Formula  Space group  Functional  Shortest distance from Ru to its first shell of neighbours [Å]  Longest distance from Ru to its first shell of neighbours [Å]
monoclinic Nb$_{9}$Fe$_{2}$Ru  No. 12  r2SCAN  2.764  2.785